DFT results

1. AlB2InN4 in Pm, monoclinic, V_B^{0} (site 1 of 2), 32-atom cell, from the pure elements: PET-OMat-S (machine-learned potential) ΔEf 6.38 eV
2. rubidium palladium hydride Rb2PdH2 in I4/mmm, tetragonal, (001)-oriented surface, 6.3 Å film: evGW0@PBEsol (remark: doubtful) calculated minimum direct band gap 3.028 eV